Within r2SCAN, an O atom (bonded to 3 In; to 3 In and 1 Zn without the defect; 1.82 Å from the defect) at an O vacancy (charge +2; the missing O was bonded to 2 In and 1 Zn; nearest metals In at 2.0 Å, In at 2.1 Å, Zn at 2.3 Å, Ga at 3.1 Å and Zn at 3.2 Å) in low-density amorphous structure of InGaZnO4 at 5.24 grams per cubic centimetre (remark: not checked against measurements; a learned potential made the glass; includes a lasting rearrangement of the glass; without the cell's charged background, about 0.2 eV higher per unit of positive charge; with the core hole its sign may differ) is found to have an initial-state contribution to the O 1s binding energy shift from the average over O atoms in the defect-free film of 0.04 eV and an initial-state O 1s core-level binding energy shift relative to the same atom in the defect-free structure of 0.33 eV.